First-principles data

Ba<sub>4</sub>SrO<sub>4</sub> (112) [#87] / r2SCAN (remark: perhaps lowered by a distortion) / surface formation energy: 0.23 J m⁻²
GaAlB2O6 [R-3], temperature: 300 / Boltzmann equation in PET-MAD, on a structure that the potential relaxed and DFT didn't / fractional contribution of the wave-like channel to κ<sub>ph</sub> at room temperature from the BTE using a machine-learning potential (MLP): 2.12 % / relative weight of the four-phonon channel in the scattering of phonons that carry heat, from MLIP-based Boltzmann transport at room temperature: 3.6 % / phonon MFP at 50% of cumulative κ<sub>L</sub> at room temperature from the Boltzmann transport equation with an MLIP: 42.2 nm / κ<sub>L</sub> along a at room temperature (MLIP, BTE): 18.33 W/m·K / MLIP-based phonon thermal conductivity in the b direction at room temperature from Boltzmann transport theory: 18.33 W/m·K / lattice thermal conductivity κ<sub>L</sub> in the c direction at room temperature from the phonon BTE with a machine learning interatomic potential: 17.87 W/m·K